First-principles data

Calculations on La2Pt3AuSn2Si2 (C2, monoclinic) with PBE (remark: doubtful: it includes the strain energy of another functional's geometry) yield a mixing energy relative to La2Pt3AuSi4 and La2Pt3AuSn4 in the C2 structure of 81.87 meV per atom.